{"formula": "NbSnS4", "case": "2D slab, uniaxial ΔL/L0 = -0.75% along the in-plane direction orthogonal to a shortest lattice vector", "xc": "PET-OMat-S (machine-learned potential)", "strain energy [meV atom⁻¹]": 0.462, "uniaxial membrane stress (negative in compression) [N/m]": -0.508}
{"formula": "Pt6GeSi2", "sg": "P-6, no. 174", "case": "+1.5% (0001) biaxial strain", "xc": "PET-OMat-S (machine-learned potential)", "strain energy [meV atom⁻¹]": 4.940, "average in-plane stress (tensile positive) [GPa]": 3.310}